tetragonal SrCaAg (I4mm), (110) surface plane, 10.7 Å film | optPBE-vdW | surface energy γ 0.51 J m-2
Ag2CrGaF8 (Cmmm), (010) surface, 7.6 Å film | HSE06 | surface energy γ 0.06 J m-2
monoclinic ThTlTe$_{2}$Br (P2$_{1}$/m), (100) surface plane, 9.1 Å film | HSE06 | surface energy γ 0.05 J m-2
L21 HfPd$_{2}$Sn, (110) surface plane, 4.6 Å film | HSE06 (remark: doubtful: it includes the strain energy of another functional's geometry) | surface energy γ 1.37 J m-2
La2SnSe5 (Pbam), (100) surface, 4.0 Å film | HSE06 (remark: doubtful: it includes the strain energy of another functional's geometry) | surface energy γ 0.39 J m-2
cubic ScAgZn$_{2}$ (F$\bar{4}$3m), (110) surface plane, 6.8 Å film | HSE06 (remark: doubtful: it includes the strain energy of another functional's geometry) | surface energy γ 1.16 J m-2
monoclinic Sr$_{5}$Ca$_{2}$ (C2/c), (001) surface plane, 5.3 Å film | PET-OMAD-S (machine-learned potential) | surface energy γ 0.42 J m-2
monoclinic In$_{2}$B$_{2}$PAs$_{3}$ (Cm), (010) surface plane, 7.5 Å film | PET-OMat-S (machine-learned potential) | surface energy γ 0.24 J m-2
orthorhombic LiMgInO$_{3}$ (Imm2), (010) surface plane, 4.3 Å film | PBEsol | surface energy γ 0.92 J m-2
NiTi (Pnma), (010) surface, 6.1 Å film | HSE06 (remark: doubtful: it includes the strain energy of another functional's geometry) | surface energy γ 2.44 J m-2
tetragonal Zr$_{2}$PtSi$_{2}$ (P4/mbm), (100) surface plane, 12.7 Å film | HSE06 (remark: doubtful: it includes the strain energy of another functional's geometry) | surface energy γ 2.07 J m-2
tetragonal CeC$_{2}$, (110) surface plane, 15.7 Å film | HSE06 (remark: doubtful: it includes the strain energy of another functional's geometry) | surface energy γ 0.76 J m-2
monoclinic CsHSe (P2$_{1}$/m), (010) surface plane, 11.1 Å film | MACE-MPA-0 (machine-learned potential) | surface energy γ 0.17 J m-2
TiVRuSn (F-43m), (110) surface, 6.7 Å film | HSE06 (remark: doubtful: it includes the strain energy of another functional's geometry) | surface energy γ 2.13 J m-2
tetragonal Pt$_{3}$Ni (I4/mmm), (100) surface plane, 7.7 Å film | PET-OMat-S (machine-learned potential) | surface energy γ 2.02 J m-2
tetragonal Ti$_{5}$PtZn$_{2}$ (I4/mmm), (100) surface plane, 3.8 Å film | HISS (remark: doubtful: it includes the strain energy of another functional's geometry) | surface energy γ 1.91 J m-2
hexagonal Co$_{2}$PdNi (P$\bar{6}$m2), (11$\bar{2}$0) surface plane, 3.8 Å film | SevenNet-0 (machine-learned potential) | surface energy γ 2.02 J m-2
tetragonal Ni$_{2}$CuAl (I$\bar{4}$m2), (100) surface plane, 5.3 Å film | SevenNet-l3i5 (machine-learned potential) | surface energy γ 2.00 J m-2
tetragonal IrNiO$_{4}$ (I4$_{1}$md), (110) surface plane, 8.8 Å film | HSE06 (remark: doubtful: it includes the strain energy of another functional's geometry) | surface energy γ 1.53 J m-2
tetragonal Ca$_{3}$Zn$_{2}$Ga (P4/mmm), (110) surface plane, 7.6 Å film | PBEsol | surface energy γ 0.80 J m-2
tetragonal CsRbCaCl$_{4}$ (I4mm), (100) surface plane, 13.3 Å film | r²SCAN | surface energy γ 0.19 J m-2
cubic LiZrRhPb (F$\bar{4}$3m), (110) surface plane, 13.7 Å film | r²SCAN | surface energy γ 1.46 J m-2
orthorhombic Ca$_{3}$CrN$_{3}$ (Cmcm), (001) surface plane, 7.5 Å film | r²SCAN | surface energy γ 0.86 J m-2
rhombohedral Co$_{2}$ZnSn$_{4}$ (R$\bar{3}$m), (10$\bar{1}$1) surface plane, 10.8 Å film | HISS (remark: doubtful: it includes the strain energy of another functional's geometry) | surface energy γ 1.07 J m-2